Mn₃Fe₂Ni₅ (P4/mmm); LDA; density of states within about 0.2 eV of the Fermi level 1.039 states/eV per atom; spin polarisation near the Fermi level -60.08 %; largest spin moment on one atom 3.398 μB
CoNiGe₄ (R3̄m), +1% [0001] uniaxial strain; GGA-PBE; density of states within about 0.2 eV of the Fermi level 0.325 states/eV per atom
VN (P6₃/mmc); r²SCAN; density of states within about 0.2 eV of the Fermi level 0.511 states/eV per atom; shear modulus (Hill average) 219.7 GPa; Young's modulus (Hill average) 542.7 GPa; elastic constant C11 521.8 GPa; elastic constant C12 224.8 GPa; elastic constant C13 201.1 GPa; vs experimental value: VN (NaCl type, Fm-3m): shear modulus = 142 GPa, Young's modulus = 357 GPa
MgGeAs₂ (P3m1); r²SCAN; density of states within about 0.2 eV of the Fermi level 0.170 states/eV per atom; mean Fermi velocity 2.535 10⁵ m/s
Cu₂MnPbS₄ (I4̄2m); MS2; density of states within about 0.2 eV of the Fermi level 0.425 states/eV per atom; spin polarisation near the Fermi level 46.03 %; largest spin moment on one atom 3.747 μB
ScGaAl₂P₄ (P4/mmm), (001) plane strained biaxially by +3%; MS2; density of states within about 0.2 eV of the Fermi level 0.259 states/eV per atom
Fe3RhN (Pm-3m); RPBE; density of states within about 0.2 eV of the Fermi level 0.769 states/eV per atom; spin polarisation near the Fermi level -63.08 %; shear modulus (Hill average) 45.43 GPa; Young's modulus (Hill average) 124.9 GPa; elastic constant C11 263.1 GPa; elastic constant C12 117.2 GPa
Ba₂ZrTe₄ (I4/mmm); r²SCAN (remark: doubtful); density of states within about 0.2 eV of the Fermi level 0.076 states/eV per atom
SbVCl₄I₄ (Pmmm), +4.5% [100]/[001] shear strain; PBE+D3(BJ); density of states within about 0.2 eV of the Fermi level 0.385 states/eV per atom; spin polarisation near the Fermi level 34.30 %; largest spin moment on one atom 1.048 μB; energy relative to the unstrained cell 2.219 meV/atom; shear stress 0.528 GPa
TiVGe2 (Pmmm), at 4.5 GPa; GGA-PBE; density of states within about 0.2 eV of the Fermi level 0.726 states/eV per atom
EuZn₂Sb₂ (P3̄m1), external pressure of 6 GPa; RPBE (remark: doubtful); density of states within about 0.2 eV of the Fermi level 0.080 states/eV per atom; spin polarisation near the Fermi level 48.57 %
Cu₆InSn (P4/mmm), using the Ag₆InSn cell parameters; LDA (VWN) (remark: doubtful); density of states within about 0.2 eV of the Fermi level 0.413 states/eV per atom